Computed values

α-Al₂O₃ (R3̄c), Hᵢ-Ca_Al pair, charge-state-specific ground-state geometry | HSE06 hybrid DFT (remark: not checked against measurements) | hydrostatic strain-induced shift in formation energy for charge state q = 0 at ΔV/V = -1.5% 361 meV | hydrostatic strain-induced shift in formation energy for charge state q = 0 at ΔV/V = +1.5% -355 meV | formation enthalpy change of the defect in charge state 0 with -2% equibiaxial strain in the (001) plane 815 meV | formation enthalpy change of the defect in charge state 0 with +2% equibiaxial strain in the (001) plane -812 meV | change in defect formation energy at -1% strain under uniaxial stress along [100] for charge state 0, most favorable orientation 118 meV | change in defect formation energy at +1% strain under uniaxial stress along [100] for charge state 0, most favorable orientation -157 meV